| Formula | Space group | Case | Functional | E_f [eV] |
|---|---|---|---|---|
| orthorhombic Hf3NbO8 (hafnium niobium oxide) | Pmm2 | neutral F interstitial, 24 atoms per supercell, pure elements as reference | GGA-PBE | -2.69 |
| ThAu2Al2 | P4/nmm | neutral Au-on-Th antisite, 30-atom cell, from the pure elements | PET-OMat-S (machine-learned potential) | 3.36 |